HSE06 predicts that Mg-on-Ga substitutional defect near the amorphous Al$_2$O$_3$/amorphous InGa$_3$Zn$_2$O$_8$ heterointerface (within a-InGa$_3$Zn$_2$O$_8$, 0.3 Å beyond interface 1, first shell of 4 O) (remark: one site in one model; this method missed its lab check) has a (0/-1) charge transition level above the VBM of amorphous InGa$_3$Zn$_2$O$_8$ of 1.14 eV, a conduction band minimum of amorphous InGa$_3$Zn$_2$O$_8$ minus the (0/-1) charge transition level of 1.72 eV, a (0/-1) charge transition level above the VBM of amorphous Al$_2$O$_3$ of 0.88 eV and a conduction band minimum of amorphous Al$_2$O$_3$ minus the (0/-1) charge transition level of 4.56 eV.

TASK gives Zn-on-Hf substitutional defect near the amorphous HfO$_2$/amorphous InGa$_3$Zn$_2$O$_8$ heterointerface (within a-HfO$_2$, 2.5 Å beyond interface 2, first shell of 6 O) (remark: one site in one model; a metastable level in HSE06; the glass itself may hold the carrier; not converged with the cell's size; the same calculation in HSE06 missed its lab check) a (-1/-2) charge transition level above the VBM of amorphous InGa$_3$Zn$_2$O$_8$ of 0.41 eV.